Calculated properties

## amorphous InGaZnO4 of low density (4.75 g/cm³), O atom (bonded to 1 In and 2 Ga; 3.30 Å from the defect) at interstitial H (charge -1; as a hydroxyl; nearest metals Ga at 2.5 Å, Zn at 2.5 Å, Ga at 2.9 Å, Zn at 2.9 Å and Zn at 3.2 Å)
DFT (r2SCAN) results
remark: such values missed their lab check; a learned potential made the glass; metals trap two of the electrons, and in HSE06 such forms are almost never as stable as charge +1; includes a lasting rearrangement of the glass
oxygen-17 quadrupolar coupling C_Q: 6.23 MHz
EFG asymmetry parameter η: 0.05